1. fcc Al(111)/TiN(111)/fcc Al(111) junction with 7 atomic layers of Ti-terminated rock-salt TiN, listed from the bottom up, strained by up to 3.7%, close-packed rows parallel, the two leads twinned: PBEsol (remark: the same calculation in r2SCAN missed its lab check; an idealized interface) W_ad between the TiN and the upper Al 4.26 J m-2
2. interface between hcp Ti(0001) and fcc Ir(111), written bottom/top, 13:16 surface unit cells matched, mismatch strain up to 1.4%, each crystal twisted by 14° from the previous one (close-packed rows): r2SCAN (remark: this method missed its lab check; an idealized interface) work of adhesion between the lower Ti and the upper Ir 5.62 J m-2
3. coincidence interface of Rh(111) with O-terminated α-quartz SiO2(0001), commensurate 13:4 interface supercell, rotated 13.9°, SiO2 strained -1.5%/-1.5%: r2SCAN (remark: this method missed its lab check; an idealized interface; the bare oxygen-rich face may have a lower form; the clean interface may be only metastable) W_adh 3.69 J m-2, work of separation along the original interface plane, each face keeping its interfacial atoms 3.97 J m-2
4. 7 atomic layers of Ta-terminated rocksalt TaN(111) between MnP-type NiSi(010) leads, written from the bottom layer up, lattice-matched with 3:10:3 surface cells, strains up to 2.3%, close-packed rows misoriented by 7° at the lower interface and 7° at the upper: r2SCAN (remark: this method missed its lab check; an idealized interface; a lower structure may exist) W_ad (TaN/upper NiSi) 4.25 J m-2
5. coincidence interface of Si-terminated CoSi2(111) with bcc Ta(110), 5:8 surface cells in registry, relative rotation 24.7°, tantalum strained by 0.5% and -1.5%: RPBE (remark: the same calculation in r2SCAN missed its lab check; an idealized interface) W_adh 3.29 J m-2
6. 15 atomic layers of Ta-terminated rocksalt TaN(111) between CsCl-type NiAl(110) leads, written from the bottom layer up, lattice-matched with 8:11:8 surface cells, strains up to 2.4%, close-packed rows misoriented by 8° at the lower interface and 8° at the upper: RPBE (remark: the same calculation in r2SCAN missed its lab check; an idealized interface; a layer is distorted or partly rebuilt; a lower structure may exist) W_ad (TaN/upper NiAl) 3.45 J m-2
7. Ti-terminated rock-salt TiN(111) / bcc W(110) junction, ordered bottom → top, 9:10 lateral supercell, strained ≤0.9%, close-packed directions in parallel: RPBE (remark: the same calculation in r2SCAN missed its lab check; an idealized interface) work of adhesion (WoA) at the bottom TiN/top W interface 4.84 J m-2
8. fcc Ir(111)/TaN(111)/fcc Ir(111) junction with 15 atomic layers of Ta-terminated rock-salt TaN, layers named in order from the bottom, domain matching 4:3:4 in surface cells, strain within 0.7%, close-packed rows offset in azimuth by 30° then 30° relative to the preceding layer, two leads crystallographically aligned: r2SCAN (remark: this method missed its lab check; an idealized interface; a lower structure may exist) W_ad between the TaN and the upper Ir 6.15 J m-2